Computed values

According to DFT-r2SCAN, an O atom (bonded to 2 In and 1 Ga at 1.82 to 2.16 Å) in amorphous InGaZnO4 (defect-free, quenched sample 2) (remark: such values missed their lab check; a learned potential made the glass) has an electric quadrupole coupling constant C_Q of the O-17 nucleus of 3.72 MHz and a quadrupolar asymmetry of 0.88.